r²SCAN+rVV10 run on YIr2In7 (I4/mmm) finished: B0 = 93 GPa
the study of a defect in HSE06 (in r²SCAN's lattice) run on Cu2GeO3 (Cc), Cl_{i} finished: EA − E_VBM of the defect (HSE06) = 0.65 eV, HSE06 ionization energy of the deepest defect level, measured from the nearer band edge = 0.65 eV
r²SCAN run on NaMo3Te3 (P63/m) finished: ΔEf = -0.50 eV per atom
revTPSS run on Fe2Ga3 (P-3m1) finished: maximum local moment m_max = 2.04 μB, Js = 0.00 T, abs((N_↑ − N_↓)/(N_↑ + N_↓)) at EF = 0.00 %, energy advantage of parallel spin alignment over the best alternative arrangement = -14 meV per magnetic atom
r²SCAN run on In18VMo2O36 (P1) finished: ΔEf = -1.86 eV per atom
r²SCAN run on ZnBeGe2N4 (I-4), Ni_{i} finished: lattice volume expansion due to a single nickel interstitial = 16.4 Å³, net cell magnetic moment change ΔM for one added Ni atom = 0.00 μB
r²SCAN run on Ba7TiW8O32 (I-4), (103) facet finished: γ_surf = 0.49 J m-2
r²SCAN run on Li8Fe4O11 (P1) finished: B0 = 98 GPa
the study of doping limits (r²SCAN, against HSE06's band edges) run on pyrochlore Y2Ti2O7 finished: n-type Fermi-level pinning position below the conduction band edge = 0.43 eV, EF − EV at the p-type doping limit = 1.56 eV
r²SCAN run on FeCoNi3 (Cmcm), V_{Ni}×, in the nickel-rich limit finished: ΔEf = 1.74 eV
r²SCAN run on YAlSe3 (Pm) finished: volume per atom = 28.4 Å^3/atom
r²SCAN run on PbFCl-type CaBrF (P4/nmm), (001) surface finished: γ_surf = 0.04 J m-2